DFT results

With r2SCAN, we obtain for CaGe3 in I4/mmm a V/N of 20.8 Å³/atom.
With r2SCAN, we obtain for Hf2PdPt in Amm2 a color coordinate L* of 77, an a* of 1, a colour coordinate b* of 6 and a chroma C* of 6.
With r2SCAN, we obtain for La2TiPt4Sn3 in P-4m2 a net magnetic moment μ of 0.00 μB per atom.
Calculations on KNaCo2Br8 in P1 with HSE06 yield a calculated bandgap energy of 2.09 eV.
Calculations on Al2CrIr2NiTi2 in P-4m2 with r2SCAN yield a worst-axis resistivity scaling figure of merit ρ_0 × λ of 21.5 ×10⁻¹⁶ Ω m² and a spin polarization P of the electric current of 8 %.
With r2SCAN, we obtain for AuNSc2V in P4/mmm a 3d orbital population per Sc atom (occupied states) of 1.8, a Sc 3d-band center vs. E_F (occupied states) of -2.58 eV, a 3d orbital population per V atom (occupied states) of 3.7, a V 3d-band center vs. E_F (occupied states) of -2.11 eV, a 5d orbital population per Au atom (occupied states) of 9.5 and an Au 5d-band center vs. E_F (occupied states) of -5.10 eV.
With r2SCAN, we obtain for Al4Mg5Pd4 in I4/m a V/N of 17.2 Å³/atom.
Calculations on Na2Tl2Se3 in C2/m with r²SCAN+rVV10 yield an E_f of -0.70 eV atom⁻¹.
Calculations on Co3GeZr2 in P63/mmc with r2SCAN yield a net magnetic moment μ of 0.00 μB per atom.
Calculations on Ce2LiO6Rb3 in C2/m with HSE06 yield a calculated minimum direct band gap of 4.35 eV, a calculated electronic band gap E_g with SOC included of 4.19 eV and a calculated direct gap E_g,dir with spin-orbit coupling included of 4.24 eV.
With r²SCAN+rVV10, we obtain for Br2S2ScY in Pmm2 a m*_h,b of 0.52 m₀, a m_h* (∥ a) of 0.65 m₀ and a hole effective mass along c of 6.8 m₀.
Calculations on delta1-lithium zinc phosphate with r²SCAN + spin-orbit coupling yield a valence-band spin-splitting energy of 3 meV and a CB spin splitting of 0.00 meV.
Calculations on IrNb3S8 in C2/m with r²SCAN+rVV10 yield a reflectivity (450 nm) of 27 %, a reflectivity (550 nm) of 33 %, a reflectivity (633 nm) of 33 % and a reflectivity (650 nm) of 33 %.
With r2SCAN, we obtain for Cu4Ti3Zn in P4/mmm a shear modulus of 49.6 GPa, a Young's modulus of 133 GPa, a Poisson ratio of 0.34, a density of 6.97 g/cm3, a bulk modulus of elasticity of 138 GPa and a Ranganathan–Ostoja-Starzewski anisotropy index of 2.3.
Calculations on Cs3F5Pd in P4/mbm with r²SCAN shifted to the HSE06 gap yield a direct absorption onset at α = 1 μm⁻¹ of 4.75 eV, a calculated absorption threshold measured from the band-gap energy of 0.04 eV, a direct absorption onset at α = 10 μm⁻¹ of 7.20 eV, a 589 nm absorption coefficient due to k-conserving transitions of 0.00 per μm and a limiting efficiency of a 0.5-micrometre-thick solar cell based on the direct absorption spectrum of 0.0 %.
Calculations on Ba6In2Zn in P42/mnm with r2SCAN yield a site-projected magnetic moment of Zn of -0.18 μ_B and a site-projected magnetic moment of In of -0.08 μ_B.
Calculations on YPd7Zn5 in Imm2 with r2SCAN yield an E_f of -0.59 eV atom⁻¹.
Calculations on C2CuRb in P42/mmc with r2SCAN yield a compression modulus of 31 GPa.
With r²SCAN+rVV10, we obtain for Rb3Se2TaTe2 in Fmm2 an E_f of -1.14 eV atom⁻¹.
Calculations on GdSnGe in Cmcm with r2SCAN yield a 5p orbital population per Sn atom (occupied states) of 2.6, a Sn 5p-band center vs. E_F (occupied states) of -2.58 eV, a 4s orbital population per Ge atom (occupied states) of 1.4, a Ge 4s-band center vs. E_F (occupied states) of -8.27 eV, a 4p orbital population per Ge atom (occupied states) of 2.7 and a Ge 4p-band center vs. E_F (occupied states) of -2.50 eV.
With r2SCAN, we obtain for Fe3In2La5 in I213 a 5d orbital population per La atom (occupied states) of 2.3, a La 5d-band center vs. E_F (occupied states) of -1.49 eV, a 4f orbital population per La atom (occupied states) of 0.2, a La 4f-band center vs. E_F (occupied states) of -1.02 eV, a 3d orbital population per Fe atom (occupied states) of 6.7 and a Fe 3d-band center vs. E_F (occupied states) of -2.18 eV.
With r²SCAN+rVV10, we obtain for FrCmSe4 in P4/nbm a splitting between the top valence band and the next same-spin band of 0.57 eV.
Calculations on AsSc3Te2 in C2/m with r2SCAN yield a Drude plasma energy ħΩ_p of 3.08 eV, a r.m.s. Fermi speed of 3.88 ×10⁵ m/s, a ρ·λ of 21.0 ×10⁻¹⁶ Ω m², an ω_p,min of 2.46 eV, a max. plasma freq. of 3.42 eV and a ρ_0λ along the best axis of 17.1 ×10⁻¹⁶ Ω m².
With r2SCAN, we obtain for LaZr5 in P-6m2 an unscreened Drude plasma energy of 3.09 eV, an unscreened plasma energy (minimum over polarisation directions) of 2.26 eV, a lowest plasmon frequency of 9.77 eV, a Q_LSP (−ε′/ε″) at 633 nm of 0.36, a solar absorptivity of the opaque material of 33 % and a VLT (10 nm film) of 17 %.